* La18Ir3Co2Ni (P-1, #2): SG4 (remark: doubtful: it includes the strain energy of another functional's geometry) energy of mixing ΔE_mix (reference states: La6IrCo and La6IrNi, both in space group R-3) -0.165 meV per atom